{"formula": "BaSrCa2Si2", "sg": "Pmn21", "xc": "r²SCAN", "shear modulus [GPa]": 23, "Young's modulus [GPa]": 56}
{"formula": "LiInSe2", "sg": "Pna21", "xc": "r²SCAN+rVV10", "shear modulus [GPa]": 14, "Young's modulus [GPa]": 38}
{"formula": "Ag1 O5 Ti1 V1", "sg": "Pnma", "xc": "r²SCAN", "energy of formation [eV/atom]": -2.38}
{"formula": "Ti4MnGa3", "sg": "P4/mmm", "xc": "r²SCAN", "net moment [μB/atom]": 0.04}
{"formula": "Ge2 La3 Ni1", "sg": "Pnma", "xc": "r²SCAN", "mass that the first step takes up as H2 [%]": 0.05}
{"formula": "YCuNiS4", "sg": "Cm", "xc": "r²SCAN+rVV10", "density [g/cm³]": 4.43, "energy above competing phases [meV/atom]": 190, "cohesive energy [eV/atom]": 4.61, "states at Fermi level [per eV per atom]": 0.16}
{"formula": "SrCu2RhN3", "sg": "Cmc21", "xc": "r²SCAN", "volume [Å³/atom]": 14.6}
{"formula": "Cu3 P2 Ti1", "sg": "P-3m1", "xc": "r²SCAN+rVV10", "energy of formation [eV/atom]": -0.31}
{"formula": "Ge3SiTe5", "sg": "P21/c", "xc": "r²SCAN+rVV10", "net moment [μB/atom]": 0.00}
{"formula": "Li1 Sc1 Te2", "sg": "P-3m1", "case": "start: r²SCAN", "xc": "G0W0 from r²SCAN", "least direct gap by G0W0 from r2SCAN [eV]": 2.42, "excess of the least direct gap over the band gap by G0W0 from r2SCAN [eV]": 0.79}
{"formula": "Ag2 O5 Pt1 Zr1", "sg": "C2/m", "xc": "r²SCAN", "volume [Å³/atom]": 13.2}
{"formula": "argutite (germania)", "xc": "derived from DFT (r²SCAN)", "band gap of the r2SCAN run from which G0W0 starts [eV]": 2.59}